cubic GaPb3 (space group Fm-3m); PET-OMat-S (machine-learned potential) (remark: without LO-TO splitting); highest optical phonon frequency at Γ 65 1/cm
orthorhombic PdAuSn8 (space group C222); PET-MAD-S 1.6 (machine-learned potential); ΔH_f -0.06 eV atom⁻¹
orthorhombic InGaPSb (space group Pmm2); MACE-MPA-0 (machine-learned potential); Debye temperature Θ_D from the average sound velocity 239.0 K
orthorhombic HfWO4 (space group Cmmm), -1.5% isotropic strain within the (001) plane; DFT-r2SCAN; density of electronic states g(E) within roughly 0.2 eV on either side of the Fermi level 0.742 states/eV per atom; strain energy per atom 5.069 meV per atom; average in-plane stress (tensile positive) -4.597 GPa
Ga2AlAs2Sb (space group I-4m2), -0.5% biaxial strain in the (001) plane; DFT-PBE; strain energy per atom 0.418 meV per atom; average in-plane stress (tensile positive) -0.488 GPa
rhombohedral WTi2V2C5 (space group R3m); PET-MAD-S 1.6 (machine-learned potential); atomic volume 9.7 Å3/atom
trigonal ZrGeSi2O8 (space group P3); MACE-MPA-0 (machine-learned potential); lowest zone-center optical phonon frequency (negative if imaginary) -36.10 1/cm
orthorhombic Si5C3Ge2 (space group Imm2); DFT-PBE; density of electronic states g(E) within roughly 0.2 eV on either side of the Fermi level 0.180 states/eV per atom
rhombohedral AgBiO2 (space group R-3m); DFT-PBE; atomic volume 18.9 Å3/atom
trigonal Sn2S3Se (space group P3m1); GW (G0W0 from LDA); calculated E_gap 0.87 eV
monoclinic Ti2PtPdSi4 (space group Pm), -1.2% isotropic strain within the (100) plane; DFT-PBE; calculated E_gap 0.00 eV
Hf4TiC2N3 (space group R3m); DFT-PBEsol; ΔH_f -1.54 eV atom⁻¹
monoclinic IrCu2Al6 (space group P2/m), external pressure of 4 GPa; DFT-r2SCAN; a 5.016 Å; cell parameter along the b axis 4.173 Å; c-axis length 6.829 Å; mass density 5.609 g/cm3; avg. NN distance r_NN 2.474 Å; minimum distance from Al to its nearest neighbors 2.444 Å
Ba2SrTi3O9 (space group P3m1), +1.5% biaxial strain in the (001) plane; rigid-ion Morse (force field) (remark: doubtful); atomic volume 12.9 Å3/atom
D03 Fe3Ge; DFT-PBE; bulk modulus B 173 GPa
rhombohedral Pb2CGe (space group R3m); DFT-PBEsol; N(E_F) 0.261 states/eV per atom; average Fermi velocity 8.077 10⁵ m/s